Simulation summary

Compound; Space group; Case; Method; Remark; Result
nickeline (NiAs); P63/mmc; +1% biaxial strain in the (10-10) plane; r2SCAN; -; "electronic density of states near the Fermi level (within about 0.2 eV) 0.494 states/eV per atom; mean magnitude of the group velocity on the Fermi surface 5.982 10⁵ m/s; E_strain 1.773 meV per atom; average in-plane stress (tensile positive) 1.952 GPa"
CuPt-ordered In2AsSb; -; -; LDA; doubtful; electronic density of states near the Fermi level (within about 0.2 eV) 0.031 states/eV per atom
TiMoSi4; F222; -; LDA; -; electronic density of states near the Fermi level (within about 0.2 eV) 0.369 states/eV per atom
ZrZn3; Pm-3m; -; WC; -; "electronic density of states near the Fermi level (within about 0.2 eV) 0.655 states/eV per atom; mean magnitude of the group velocity on the Fermi surface 4.210 10⁵ m/s; Hill-averaged shear modulus G_H 50.93 GPa; VRH Young's modulus 132.2 GPa; elastic stiffness coefficient c11 145.2 GPa; elastic stiffness coefficient c12 90.72 GPa"
Pt4IrAl3; P3m1; -; PBE; -; electronic density of states near the Fermi level (within about 0.2 eV) 0.503 states/eV per atom
TiGeSi; C2/c; -; vdW-DF-C09; -; electronic density of states near the Fermi level (within about 0.2 eV) 0.371 states/eV per atom
chromium metal; Im-3m; -; PBEsol; -; "electronic density of states near the Fermi level (within about 0.2 eV) 0.687 states/eV per atom; mean magnitude of the group velocity on the Fermi surface 5.375 10⁵ m/s; Drude plasma energy ħω_p averaged over directions 7.283 eV; ⟨ρλ⟩ (orientational average) 5.775 10⁻¹⁶ Ω m²"
TaTiC2; R-3m; on the lattice of WTiC2; PBE; -; "electronic density of states near the Fermi level (within about 0.2 eV) 0.291 states/eV per atom; mean magnitude of the group velocity on the Fermi surface 6.868 10⁵ m/s"
Sr2ZnWS6; Fm-3m; -; PBE; -; electronic density of states near the Fermi level (within about 0.2 eV) 0.263 states/eV per atom
CaFeCoAs2; I-4m2; -; r2SCAN; -; electronic density of states near the Fermi level (within about 0.2 eV) 0.463 states/eV per atom
CoPt2Ni; Pmmm; -; r2SCAN; -; "electronic density of states near the Fermi level (within about 0.2 eV) 0.942 states/eV per atom; mean magnitude of the group velocity on the Fermi surface 3.591 10⁵ m/s; spin polarisation of the electronic states near the Fermi level -63.89 %; largest local magnetic moment (spin contribution) 2.160 μ_B"
fluorite-type cobalt disilicide; -; uniaxial strain ∥ [111]: +3%, transverse dimensions constant; LDA (VWN); -; "electronic density of states near the Fermi level (within about 0.2 eV) 0.373 states/eV per atom; mean magnitude of the group velocity on the Fermi surface 6.982 10⁵ m/s"